Relaxed structures from a DFT study of Sc on Si's site at the Si core of the Lomer edge dislocation in SiC (F-43m)

They can include metastable forms and reference structures, such as a clean host or a free molecule. Learned potentials proposed many of the starting structures, and made any amorphous part.

The defect in the dipole's cell (C280ScSi279, net moment 1 μB), relaxed in r2SCAN:
560
Lattice="15.3561 -15.482 -1.5404 15.3562 15.482 1.5401 0 0 12.3218" pbc="T T T"
Si 15.312 -13.824 0.001
C 13.915 -12.655 0.001
C 16.965 -12.728 0.001
Si 15.744 -9.399 0.002
Si 18.819 -9.437 0.002
Si 12.736 -9.323 0.001
Si 9.729 -9.211 0.001
C 14.274 -8.267 0.001
C 17.307 -8.302 0
C 20.41 -8.321 -0.014
C 8.187 -8.199 0.001
C 11.27 -8.211 0.001
Si 6.649 -5.168 0
Si 9.726 -5.168 0
Si 12.736 -5.077 0
Si 15.731 -4.991 0.001
Si 18.817 -4.944 0
Si 21.965 -4.875 0.001
Si 25.123 -4.876 0.001
C 8.188 -4.185 -0.001
C 5.178 -4.065 0
C 11.197 -4.065 0
C 14.165 -3.911 0.001
C 17.212 -3.859 0
C 20.337 -3.788 0
C 26.75 -3.789 0
C 23.544 -3.689 0
Si 7.035 -1.054 -0.005
Si 9.341 -1.054 -0.005
Si 4.16 -0.697 -0.005
Si 12.215 -0.697 -0.005
Si 1.121 -0.587 0.001
Si 15.254 -0.587 0.001
Si 18.356 -0.517 0
Si 28.732 -0.517 0
Si 21.55 -0.365 0.001
Si 25.538 -0.365 0
C 8.186 2.152 1.284
C 15.067 -14.909 1.541
Si 14.068 -11.567 1.541
Si 17.11 -11.631 1.542
C 18.723 -10.562 1.541
C 15.652 -10.492 1.541
C 12.673 -10.377 1.541
Si 8.188 -7.187 1.541
Si 11.272 -7.191 1.541
Si 14.286 -7.198 1.541
Si 17.321 -7.191 1.541
Si 20.426 -7.191 1.543
Si 23.544 -7.201 1.543
C 6.641 -6.181 1.541
C 9.734 -6.181 1.541
C 12.777 -6.121 1.541
C 15.785 -6.083 1.541
C 18.859 -6.067 1.541
C 21.986 -6.029 1.541
Si 8.188 -3.184 1.539
Si 5.249 -3.024 1.54
Si 11.126 -3.024 1.54
Si 14.043 -2.828 1.542
Si 17.095 -2.759 1.541
Si 20.255 -2.665 1.541
Si 26.833 -2.666 1.541
Si 23.544 -2.536 1.541
C 6.772 -2.058 1.538
C 9.603 -2.058 1.538
C 3.926 -1.768 1.541
C 12.449 -1.768 1.541
C 15.464 -1.673 1.541
C 18.558 -1.612 1.541
C 28.53 -1.612 1.541
C 21.771 -1.48 1.541
C 25.317 -1.48 1.541
Si 6.185 1.378 1.518
Si 10.191 1.378 1.518
Si 3.04 1.591 1.542
Si 13.335 1.591 1.542
Si 16.42 1.659 1.541
Si 19.439 1.756 1.541
Si 27.648 1.756 1.541
Si 22.255 2.084 1.541
Si 24.832 2.083 1.541
C 4.781 2.652 1.542
C 11.594 2.652 1.542
C 14.766 2.754 1.541
C 17.817 2.827 1.541
C 20.701 3.046 1.541
C 26.386 3.045 1.541
C 23.544 3.32 1.541
Si 12.912 6.044 1.543
Si 15.988 6.083 1.542
Si 18.995 6.16 1.541
Si 22.003 6.271 1.541
C 8.187 7.121 1.544
C 11.321 7.161 1.526
C 14.424 7.18 1.54
C 17.457 7.216 1.541
C 20.461 7.271 1.541
Si 18.996 10.405 1.541
Si 12.915 10.538 1.54
Si 16 10.491 1.541
C 14.519 11.623 1.54
C 17.566 11.571 1.541
Si 6.587 5.982 1.552
Si 9.788 5.982 1.552
Sc 8.187 3.577 3.019
Si 15.315 -13.823 3.082
C 13.916 -12.655 3.081
C 16.97 -12.729 3.081
Si 15.744 -9.399 3.081
Si 18.82 -9.438 3.081
Si 12.736 -9.323 3.081
Si 9.729 -9.211 3.081
C 14.274 -8.267 3.081
C 17.307 -8.302 3.082
C 20.412 -8.324 3.096
C 8.187 -8.199 3.081
C 11.27 -8.211 3.081
Si 6.649 -5.167 3.082
Si 9.726 -5.167 3.082
Si 12.735 -5.076 3.082
Si 15.731 -4.991 3.082
Si 18.817 -4.944 3.083
Si 21.965 -4.876 3.082
Si 25.123 -4.876 3.082
C 8.188 -4.182 3.081
C 5.179 -4.063 3.082
C 11.196 -4.063 3.082
C 14.164 -3.91 3.082
C 17.212 -3.859 3.082
C 20.337 -3.788 3.082
C 26.751 -3.788 3.082
C 23.544 -3.689 3.082
Si 7.039 -1.053 3.08
Si 9.337 -1.053 3.08
Si 4.173 -0.688 3.084
Si 12.202 -0.688 3.084
Si 1.125 -0.586 3.082
Si 15.25 -0.586 3.082
Si 18.354 -0.517 3.081
Si 28.733 -0.517 3.081
Si 21.55 -0.365 3.081
Si 25.538 -0.365 3.081
C 5.895 0.36 3.083
C 10.48 0.36 3.084
C 2.799 0.51 3.082
C 13.576 0.51 3.082
C 16.664 0.573 3.081
C 19.76 0.671 3.081
C 27.327 0.671 3.081
C 22.725 1.067 3.081
C 24.362 1.066 3.081
Si 4.884 3.786 3.086
Si 11.491 3.786 3.086
Si 14.621 3.851 3.082
Si 17.663 3.916 3.081
Si 20.611 4.097 3.081
Si 26.476 4.097 3.081
Si 23.544 4.284 3.081
C 6.434 4.905 3.081
C 9.941 4.905 3.08
C 13.007 4.92 3.081
C 16.079 4.99 3.081
C 19.058 5.105 3.081
C 22.014 5.266 3.081
C 25.073 5.266 3.081
Si 11.305 8.291 3.083
Si 14.41 8.291 3.082
Si 17.445 8.284 3.082
Si 20.459 8.291 3.081
C 12.872 9.415 3.082
C 15.946 9.399 3.082
C 18.955 9.361 3.082
C 9.745 9.453 3.082
Si 14.636 12.723 3.082
Si 17.688 12.654 3.082
C 16.267 13.809 3.082
C 15.067 -14.908 4.622
Si 14.074 -11.567 4.621
Si 17.125 -11.634 4.62
C 18.761 -10.563 4.62
C 15.665 -10.492 4.621
C 12.678 -10.378 4.621
Si 8.188 -7.188 4.621
Si 11.272 -7.191 4.621
Si 14.287 -7.199 4.622
Si 17.323 -7.191 4.622
Si 20.426 -7.19 4.626
Si 23.544 -7.205 4.617
C 6.641 -6.181 4.622
C 9.734 -6.181 4.621
C 12.777 -6.122 4.622
C 15.786 -6.083 4.622
C 18.86 -6.066 4.627
C 21.987 -6.03 4.623
Si 8.188 -3.181 4.623
Si 5.25 -3.022 4.623
Si 11.125 -3.022 4.623
Si 14.041 -2.826 4.622
Si 17.094 -2.758 4.622
Si 20.255 -2.665 4.622
Si 26.833 -2.665 4.622
Si 23.544 -2.535 4.621
C 6.772 -2.055 4.624
C 9.603 -2.055 4.624
C 3.928 -1.765 4.624
C 12.447 -1.765 4.624
C 15.463 -1.672 4.622
C 18.558 -1.612 4.622
C 28.53 -1.612 4.622
C 21.771 -1.479 4.622
C 25.318 -1.48 4.622
Si 6.258 1.409 4.642
Si 10.117 1.409 4.642
Si 3.054 1.595 4.622
Si 13.321 1.595 4.622
Si 16.416 1.659 4.622
Si 19.438 1.756 4.621
Si 27.649 1.756 4.621
Si 22.254 2.084 4.621
Si 24.832 2.083 4.621
C 4.794 2.649 4.619
C 11.581 2.649 4.619
C 14.761 2.753 4.621
C 17.815 2.827 4.621
C 20.701 3.046 4.621
C 26.386 3.045 4.621
C 23.544 3.32 4.621
Si 6.59 5.971 4.616
Si 9.785 5.971 4.616
Si 12.911 6.044 4.622
Si 15.987 6.083 4.621
Si 18.995 6.16 4.621
Si 22.003 6.271 4.621
C 8.188 7.117 4.62
C 11.319 7.158 4.637
C 14.424 7.18 4.622
C 17.457 7.216 4.622
C 20.462 7.271 4.622
Si 18.997 10.406 4.622
Si 12.915 10.538 4.623
Si 16.001 10.491 4.622
C 14.519 11.623 4.622
C 17.567 11.572 4.622
C 8.188 2.22 4.742
Si 15.314 -13.822 6.161
C 13.917 -12.655 6.162
C 16.969 -12.727 6.162
Si 15.749 -9.4 6.161
Si 18.83 -9.444 6.16
Si 12.738 -9.323 6.161
Si 9.729 -9.211 6.161
C 20.432 -8.352 6.161
C 14.277 -8.268 6.161
C 17.315 -8.306 6.161
C 8.188 -8.199 6.161
C 11.271 -8.212 6.161
Si 6.649 -5.168 6.162
Si 9.726 -5.168 6.162
Si 12.735 -5.076 6.162
Si 15.732 -4.991 6.162
Si 18.817 -4.944 6.163
Si 21.966 -4.876 6.161
Si 25.122 -4.876 6.161
C 8.188 -4.184 6.162
C 5.178 -4.064 6.162
C 11.197 -4.064 6.162
C 14.164 -3.91 6.162
C 17.212 -3.858 6.163
C 20.338 -3.788 6.162
C 26.75 -3.789 6.162
C 23.544 -3.689 6.162
Si 7.037 -1.046 6.166
Si 9.339 -1.046 6.166
Si 4.172 -0.686 6.167
Si 12.202 -0.686 6.167
Si 1.126 -0.584 6.162
Si 15.249 -0.584 6.162
Si 18.354 -0.516 6.162
Si 28.734 -0.516 6.162
Si 21.55 -0.364 6.162
Si 25.538 -0.365 6.161
C 5.877 0.354 6.173
C 10.498 0.354 6.173
C 2.797 0.51 6.162
C 13.578 0.51 6.162
C 16.664 0.574 6.162
C 19.76 0.672 6.162
C 27.327 0.671 6.162
C 22.725 1.067 6.162
C 24.362 1.067 6.162
Si 8.188 3.548 6.162
Si 4.91 3.757 6.157
Si 11.465 3.757 6.157
Si 14.606 3.848 6.16
Si 17.657 3.915 6.161
Si 20.608 4.097 6.161
Si 26.479 4.097 6.161
Si 23.544 4.284 6.161
C 6.597 4.778 6.154
C 9.778 4.778 6.154
C 12.97 4.919 6.16
C 16.066 4.99 6.161
C 19.053 5.105 6.161
C 22.013 5.266 6.161
C 25.074 5.266 6.161
Si 11.306 8.292 6.167
Si 14.408 8.29 6.163
Si 17.445 8.283 6.162
Si 20.459 8.291 6.162
C 12.871 9.416 6.167
C 15.945 9.399 6.163
C 18.954 9.36 6.162
C 9.744 9.452 6.163
Si 14.637 12.724 6.163
Si 17.69 12.656 6.163
C 16.268 13.81 6.162
C 15.067 -14.908 7.702
Si 14.075 -11.567 7.702
Si 17.124 -11.634 7.701
C 18.762 -10.562 7.702
C 15.666 -10.492 7.702
C 12.678 -10.377 7.702
Si 8.188 -7.188 7.702
Si 11.274 -7.192 7.701
Si 14.289 -7.2 7.701
Si 17.327 -7.194 7.701
Si 20.435 -7.202 7.7
Si 23.544 -7.203 7.7
C 6.64 -6.182 7.701
C 9.735 -6.183 7.701
C 12.779 -6.123 7.701
C 15.789 -6.085 7.701
C 18.867 -6.073 7.701
C 21.988 -6.033 7.701
Si 8.188 -3.184 7.703
Si 5.249 -3.024 7.702
Si 11.126 -3.024 7.702
Si 14.043 -2.827 7.703
Si 17.094 -2.757 7.702
Si 20.256 -2.664 7.702
Si 26.832 -2.665 7.702
Si 23.544 -2.534 7.702
C 6.771 -2.059 7.704
C 9.604 -2.059 7.704
C 3.925 -1.769 7.704
C 12.45 -1.769 7.704
C 15.463 -1.672 7.702
C 18.558 -1.611 7.702
C 28.53 -1.611 7.702
C 21.771 -1.479 7.702
C 25.317 -1.479 7.702
Si 6.223 1.422 7.705
Si 10.151 1.422 7.705
Si 3.046 1.594 7.701
Si 13.329 1.593 7.701
Si 16.417 1.66 7.702
Si 19.438 1.756 7.702
Si 27.649 1.756 7.702
Si 22.254 2.084 7.702
Si 24.832 2.083 7.702
C 8.187 2.397 7.735
C 4.78 2.652 7.702
C 11.595 2.652 7.702
C 14.762 2.755 7.702
C 17.814 2.827 7.702
C 20.7 3.046 7.702
C 26.387 3.045 7.702
C 23.544 3.32 7.702
Si 6.624 5.946 7.694
Si 9.751 5.946 7.695
Si 12.901 6.038 7.7
Si 15.982 6.082 7.701
Si 18.993 6.159 7.702
Si 22.002 6.271 7.702
C 8.188 7.112 7.7
C 11.299 7.13 7.702
C 14.416 7.176 7.702
C 17.454 7.214 7.702
C 20.46 7.27 7.701
Si 18.996 10.406 7.702
Si 12.914 10.538 7.704
Si 16 10.491 7.702
C 14.519 11.624 7.704
C 17.567 11.572 7.702
Si 15.312 -13.823 9.242
C 13.916 -12.654 9.242
C 16.968 -12.727 9.242
Si 15.749 -9.399 9.242
Si 18.829 -9.442 9.242
Si 12.738 -9.323 9.242
Si 9.729 -9.211 9.242
C 14.277 -8.268 9.242
C 17.314 -8.306 9.242
C 20.431 -8.348 9.242
C 8.187 -8.199 9.242
C 11.271 -8.212 9.242
Si 6.648 -5.169 9.241
Si 9.727 -5.169 9.241
Si 12.736 -5.078 9.241
Si 15.733 -4.992 9.241
Si 18.817 -4.944 9.239
Si 21.966 -4.875 9.241
Si 25.121 -4.876 9.241
C 8.188 -4.187 9.241
C 5.177 -4.067 9.241
C 11.198 -4.067 9.241
C 14.167 -3.913 9.241
C 17.213 -3.859 9.24
C 20.338 -3.788 9.241
C 26.749 -3.789 9.241
C 23.544 -3.689 9.241
Si 7.037 -1.049 9.241
Si 9.338 -1.05 9.241
Si 4.17 -0.689 9.242
Si 12.205 -0.689 9.242
Si 1.124 -0.586 9.242
Si 15.251 -0.586 9.242
Si 18.355 -0.516 9.242
Si 28.733 -0.516 9.242
Si 21.55 -0.364 9.242
Si 25.538 -0.365 9.242
C 5.89 0.363 9.243
C 10.485 0.363 9.243
C 2.797 0.51 9.242
C 13.577 0.51 9.242
C 16.664 0.574 9.242
C 19.76 0.672 9.242
C 27.327 0.672 9.242
C 22.725 1.068 9.242
C 24.362 1.067 9.242
Si 8.187 3.598 9.241
Si 4.906 3.758 9.241
Si 11.469 3.758 9.241
Si 14.607 3.848 9.242
Si 17.657 3.915 9.242
Si 20.608 4.097 9.242
Si 26.479 4.097 9.242
Si 23.544 4.285 9.242
C 6.597 4.786 9.246
C 9.778 4.785 9.246
C 12.969 4.92 9.243
C 16.065 4.99 9.242
C 19.053 5.105 9.242
C 22.013 5.266 9.242
C 25.074 5.266 9.242
Si 11.296 8.28 9.24
Si 14.405 8.288 9.242
Si 17.443 8.282 9.242
Si 20.458 8.29 9.242
C 9.743 9.449 9.242
C 12.865 9.408 9.242
C 15.942 9.397 9.242
C 18.952 9.359 9.242
Si 14.637 12.725 9.242
Si 17.688 12.654 9.243
C 16.268 13.81 9.242
C 15.065 -14.909 10.782
Si 14.074 -11.567 10.783
Si 17.123 -11.634 10.783
C 18.761 -10.561 10.784
C 15.665 -10.492 10.783
C 12.677 -10.377 10.782
Si 8.188 -7.188 10.782
Si 11.273 -7.191 10.782
Si 14.287 -7.199 10.782
Si 17.323 -7.191 10.781
Si 20.425 -7.187 10.777
Si 23.544 -7.2 10.786
C 6.64 -6.182 10.782
C 9.735 -6.182 10.782
C 12.778 -6.123 10.782
C 15.786 -6.084 10.782
C 18.86 -6.065 10.777
C 21.987 -6.029 10.78
Si 8.188 -3.186 10.78
Si 5.248 -3.026 10.781
Si 11.127 -3.026 10.781
Si 14.045 -2.83 10.78
Si 17.096 -2.759 10.781
Si 20.256 -2.665 10.782
Si 26.832 -2.666 10.782
Si 23.544 -2.535 10.782
C 6.771 -2.061 10.779
C 9.604 -2.061 10.779
C 3.923 -1.772 10.779
C 12.452 -1.772 10.779
C 15.465 -1.674 10.782
C 18.559 -1.612 10.782
C 28.529 -1.612 10.782
C 21.771 -1.48 10.782
C 25.317 -1.48 10.782
Si 6.212 1.416 10.779
Si 10.163 1.416 10.78
Si 3.042 1.591 10.783
Si 13.333 1.591 10.783
Si 16.419 1.659 10.782
Si 19.439 1.756 10.782
Si 27.649 1.756 10.782
Si 22.254 2.084 10.782
Si 24.832 2.083 10.782
C 8.187 2.375 10.783
C 4.778 2.652 10.783
C 11.596 2.651 10.783
C 14.763 2.755 10.783
C 17.815 2.828 10.782
C 20.7 3.046 10.782
C 26.386 3.046 10.782
C 23.544 3.32 10.782
Si 6.621 5.957 10.782
Si 9.754 5.957 10.782
Si 12.902 6.039 10.783
Si 15.983 6.083 10.783
Si 18.993 6.159 10.782
Si 22.002 6.271 10.782
C 8.187 7.116 10.783
C 11.3 7.133 10.783
C 14.417 7.176 10.783
C 17.454 7.214 10.782
C 20.46 7.271 10.782
Si 18.995 10.404 10.782
Si 12.914 10.538 10.78
Si 15.998 10.49 10.781
C 14.518 11.623 10.78
C 17.565 11.569 10.781
C 5.865 0.342 12.305
C 10.51 0.341 12.305
C 2.793 0.508 12.323
C 13.582 0.508 12.322
C 16.667 0.573 12.322
C 19.761 0.671 12.322
C 27.326 0.671 12.322
C 22.725 1.067 12.322
C 24.362 1.066 12.322
Si 8.187 3.614 12.287
Si 4.904 3.758 12.324
Si 11.47 3.758 12.324
Si 14.608 3.848 12.324
Si 17.657 3.915 12.323
Si 20.609 4.097 12.323
Si 26.478 4.097 12.322
Si 23.544 4.285 12.323
C 6.595 4.789 12.328
C 9.78 4.789 12.329
C 12.97 4.921 12.324
C 16.066 4.99 12.323
C 19.053 5.105 12.323
C 22.013 5.266 12.323
C 25.074 5.266 12.322
Si 11.306 8.295 12.318
Si 14.408 8.291 12.322
Si 17.444 8.283 12.322
Si 20.458 8.291 12.322
C 12.872 9.417 12.318
C 15.945 9.398 12.322
C 18.953 9.359 12.322
C 9.745 9.453 12.321
Si 14.635 12.723 12.322
Si 17.686 12.652 12.321
C 16.266 13.808 12.322
